DFT results

According to r²SCAN, RhAg$_8$Ge$_8$Si$_7$P$_{24}$ (Cm, #8) has a ρ of 4.29 g/cm3, a decomposition energy ΔE$_d$ (compound minus competing phases) of 63 meV per atom, a cohesive energy of 3.70 eV atom⁻¹ and a total DOS at the Fermi energy of 0.17 per eV per atom.